Calculated properties

crystal	space group	case	theory	dissolution energy of tungsten [eV]	solution energy of W referenced to its chemical potential at saturation [eV]	change in crystal volume on incorporating a single tungsten impurity [Å3]
CoGe2	Cmce	isolated W solute atom	r2SCAN	0.20	0.20	1.0
HfScN2	R-3m	isolated W solute atom	r2SCAN	1.22	1.22	-3.9